First-principles data

## amorphous In-Ga-Zn oxide (In:Ga:Zn = 1:3:6), Ga atom (bonded to 4 O at 1.83 to 1.88 Å), defect-free, quenched sample 3
r2SCAN with semicore states results
remark: such values missed their lab check; a learned potential made the glass
⁷¹Ga NMR quadrupolar coupling parameter C_Q: 10.2 MHz